r2SCAN+rVV10 with HSE06 band edges predicts that Mo on Hf's site in 1T-HfS2 (P-3m1) (in the growth that favours it most, with chemical potentials relative to the elements of -2.67 eV for Mo and -5.1 eV for Hf) (remark: a lower state may be missing; not checked against measurements) has a formation energy at the VBM for charge state -2 of 5.06 eV. r2SCAN+rVV10 with HSE06 band edges gives C on Ga's site in GaAlSb2 (P-4m2) (an ordered alloy, in the growth that favours it most, with chemical potentials relative to the elements of 0 eV for C and -0.41 eV for Ga) (remark: the defect may not keep this charge in a larger cell; not checked against measurements) a formation energy at the VBM for charge state -2 of 6.99 eV. r2SCAN with HSE06 band edges predicts that a cerium-on-zirconium substitution in zircon (ZrSiO4) (growth conditions chosen to minimise the dopant's formation energy, chemical potentials of -8.97 eV (Ce) and -9.29 eV (Zr) referenced to the elements) (remark: not checked against measurements) has a formation energy at the VBM for charge state 0 of 0.61 eV, a formation energy at the VBM for charge state -1 of 4.69 eV and a defect formation energy with E_F halfway between the VBM and CBM of 0.61 eV. r2SCAN with HSE06 band edges predicts that interstitial Pd in Dy2O3 (Ia-3) (in the growth that favours it most, with chemical potentials relative to the elements of 0 eV for Pd) (remark: a lower state may be missing; an unsure finite-size correction; the guest's 4f shell is frozen; not checked against measurements) has a formation energy at the VBM for charge state +4 of -3.51 eV and a formation energy at the VBM for charge state +3 of -2.71 eV. r2SCAN+rVV10 with HSE06 band edges + a hydrogenic model with r2SCAN's band mass predicts that a copper-on-bismuth substitution in BiSbTe3 (P2/m) (ordered alloy, under the most favorable growth conditions for the defect, Δμ_Cu = -0.14 eV and Δμ_Bi = -0.67 eV relative to the elemental phases) (remark: an unsure finite-size correction; not checked against measurements) has a formation energy at the VBM for charge state 0 of 0.78 eV and a formation energy at the VBM for charge state -1 of 0.79 eV. r2SCAN with HSE06 band edges predicts that a manganese-on-silicon substitution in Si2CN4 (Aea2) (Δμ_Mn = -1.38 eV, Δμ_Si = -2.98 eV, relative to the elemental phases) (remark: the host itself is unstable; the chemical potentials are unsure; the defect may not keep this charge in a larger cell; not checked against measurements) has a formation energy at the VBM for charge state +2 of 1.47 eV. r2SCAN with HSE06 band edges gives Ir on Al's site in YAG (Y3Al5O12) (Ia-3d) (on the 16a site with 6 O neighbours at a mean 1.92 Å, in the growth that favours it most, with chemical potentials relative to the elements of 0 eV for Ir and -6.28 eV for Al) (remark: an unsure finite-size correction; not checked against measurements) a formation energy at the VBM for charge state +3 of -3.89 eV, a formation energy at the VBM for charge state -3 of 18.55 eV and a formation energy at the VBM for charge state -4 of 24.35 eV. r2SCAN with HSE06 band edges gives a silicon-on-nitrogen substitution in wurtzite GaN (growth conditions chosen to minimise the dopant's formation energy, chemical potentials of -1.24 eV (Si) and -1.3 eV (N) referenced to the elements) (remark: an unsure finite-size correction; not checked against measurements) a formation energy at the VBM for charge state +3 of 3.29 eV. r2SCAN with HSE06 band edges gives a calcium-on-lanthanum substitution in hexagonal La2O3 (growth conditions chosen to minimise the dopant's formation energy, chemical potentials of -5.31 eV (Ca) and -7.53 eV (La) referenced to the elements) (remark: not checked against measurements) a formation energy at the VBM for charge state +1 of 0.40 eV, a formation energy at the VBM for charge state -1 of 2.42 eV and a defect formation energy with E_F halfway between the VBM and CBM of -0.22 eV. r2SCAN+rVV10 with HSE06 band edges + a hydrogenic model with r2SCAN's band mass predicts that a tantalum-on-lead substitution in rock-salt PbSe (growth conditions chosen to minimise the dopant's formation energy, chemical potentials of -0.4 eV (Ta) and 0 eV (Pb) referenced to the elements) (remark: not checked against measurements) has a formation energy at the VBM for charge state +2 of 0.24 eV, a formation energy at the VBM for charge state +1 of 0.96 eV and a formation energy at the VBM for charge state 0 of 1.68 eV. r2SCAN with HSE06 band edges predicts that the palladium interstitial in Ga3AlP4 (P-43m) (chemically ordered alloy, growth conditions giving the lowest formation energy, Δμ(Pd) = -0.74 eV with respect to elemental Pd) (remark: not converged with the cell's size; a lower state may be missing; not checked against measurements) has a formation energy at the VBM for charge state +1 of 1.91 eV. r2SCAN with HSE06 band edges gives Cr on Al's site in InAl3As4 (P-43m) (an ordered alloy, in the growth that favours it most, with chemical potentials relative to the elements of -0.02 eV for Cr and -0.48 eV for Al) (remark: not checked against measurements) a formation energy at the VBM for charge state +1 of 0.91 eV, a formation energy at the VBM for charge state 0 of 1.29 eV, a formation energy at the VBM for charge state -1 of 2.50 eV, a formation energy at the VBM for charge state -2 of 4.46 eV and a defect formation energy with E_F halfway between the VBM and CBM of 1.29 eV.